| formula | space group | functional | energy of formation [eV/atom] | experiment |
|---|---|---|---|---|
| Cd5SnS4Te2 | No. 156 | vdW-DF3-opt1 | -0.47 | - |
| BiTeSe | No. 12 | MS-B86bl | -0.17 | - |
| MgO2 | No. 63 | GGA-PBEsol | -1.50 | MgO2 (Pa-3): formation enthalpy -622 kJ/mol, or -2.15 eV/atom (298 K) |
| SrCaLi | P4/nmm | HSE06 | 0.04 | - |
| Ge2Bi2Se5 | No. 160 | r²SCAN+rVV10 | -0.29 | - |
| HfWCS | No. 187 | r²SCAN | -0.75 | - |
| HgCd3S2Te2 | No. 156 | HSE06 | -0.54 | - |
| SnPbGe3Si3 | No. 6 | HSE06 | 0.17 | - |